First-principles data

Q: What does hybrid DFT (HSE06) give for HfOI$_2$ in Immm?
A: The theoretical minimum direct energy gap is 2.31 eV and the theoretical electronic band gap E$_g$ with SOC included is 2.08 eV.

Q: What does DFT (r2SCAN) give for iron palladium (FePd) in C2/m?
A: The net magnetization is 1.7 μ_B/atom.
When FePd (disordered fcc, Fm-3m) is measured, the saturation moment per atom is 1.5 μB (298 K, atomically disordered).

Q: What does DFT (r2SCAN) give for Tb$_4$Zn$_{13}$ in Im$\bar{3}$m?
A: The atomic volume is 18 Å3/atom.

Q: What does r²SCAN+U ΔSCF, scaled to measurement give for lanthanum lutetium oxide (LaLuO$_3$) in R$\bar{3}$ (site: La1)?
A: The estimated lowest 4f→5d absorption energy of Ce³⁺ is 1.28 eV.

Q: What does DFT (r2SCAN) give for Co5ZnAl4 in P4/mmm?
A: The shear modulus is 117 GPa and the E-modulus is 278 GPa.

Q: What does DFT (r2SCAN) give for the (103) surface of Ti2Os4SnGe in P4/mmm?
A: The vacuum work function is 4.3 eV.

Q: What does DFT (r2SCAN) give for a (001) slab of Ba$_{16}$TiOsW$_6$O$_{40}$ in P1 (remark: may be polar)?
A: The surface energy per unit area is 0.6 J m⁻².

Q: What does DFT (r2SCAN) give for Rb2La2Ta2O9 in P4/mmm?
A: The bulk modulus B$_0$ is 75 GPa.

Task: estimate the r²SCAN+U result for Sr$_{39}$LaCu$_{15}$HgO$_{64}$ in P1.
Answer: E$_{form}$ -2.3 eV atom⁻¹

Task: estimate the DFT (r2SCAN) result for Rb2GaO2F in Pna21.
Answer: theoretical electronic band gap 3.1 eV

Q: What does DFT (r2SCAN) give for a neutral missing oxygen atom in K$_7$Nb$_8$O$_{24}$ in R3m (O-rich)?
A: The defect formation energy is -0.2 eV.

Task: estimate the DFT (r2SCAN) result for hydrogen in an interstitial position (H_i) in UFe2SiC in Cmcm, orthorhombic.
Answer: E$_b$ of one added H atom -0.43 eV, excess volume of the cell with one added H atom over the pristine cell 1.7 Å3 and difference in total cell magnetic moment (with minus without one interstitial H atom) 0.31 Bohr magnetons

Task: estimate the DFT (r2SCAN) result for Ni$_8$Cu$_6$Sb$_5$ in I$\bar{4}$.
Answer: ρ 9.39 g/cc, energy relative to competing phases 76 meV atom⁻¹, E$_{coh}$ per atom 3.92 eV atom⁻¹ and DOS at E$_F$ 0.40 per eV per atom

Q: What does DFT (r2SCAN) give for Ho$_3$Ni$_6$Ge$_2$ in Im$\bar{3}$m?
A: The ρ is 9.83 g/cc, the energy relative to competing phases is 25 meV atom⁻¹ and the DOS at E$_F$ is 0.29 per eV per atom.

Task: estimate the diffusion Monte Carlo on cohesion (with LDA's fixed nodes) result for PbSn(BO$_3$)$_2$ in R$\bar{3}$.
Answer: cohesive energy E$_{coh}$ from diffusion quantum Monte Carlo 5.78 eV atom⁻¹

Task: estimate the DD-RSH-CAM with spin-orbit coupling result for TlScSe2 in R-3m.
Answer: offset of the lowest direct gap above the band gap calculated with DD-RSH-CAM 1.23 eV